Formula & Functional & Remark & Gravimetric density [g/cm^3] & Modulus of elasticity in tension [GPa] & CN_avg & Average distance between bonded atoms [Å] & Formation energy [eV atom⁻¹] \\
\hline
amorphous Ge29Te71 & r²SCAN+rVV10 & a learned potential made the glass & 5.396 & 20.7 & 2.63 & 2.674 & 0.0646 \\